* Rb2 Se1 Te2 U1 in C2/m, monoclinic: r2SCAN+rVV10 electron effective mass 9.60 electron masses
* Mo4 Nd2 O15 in P-1, triclinic: r²SCAN electron effective mass 42.00 electron masses
* Cs2Sc2HfSe6 in C2/m: r2SCAN+rVV10 electron effective mass 0.70 electron masses
* In1 Li1 S1 Te1 in Cc, monoclinic: r2SCAN+rVV10 electron effective mass 0.29 electron masses